At the LDA on r2SCAN+rVV10 geometries level, a freestanding (100)-oriented HfO$_{2}$ thin film 6 cation layers thick, cut from the ferroelectric orthorhombic Pca2_1 phase (c as the polar axis, adsorbate-free 1×2 supercell of area 51 Å² containing 1 Be_Hf and 1 V_O, dopants in the second cation layer from the surface) (remark: not checked against measurements) shows a solution energy (taking up wurtzite BeO and giving off monoclinic HfO2) of 1.316 eV per Be and a change on doping in the vacuum-level step (face near the dopants minus far face) of 0.15 eV.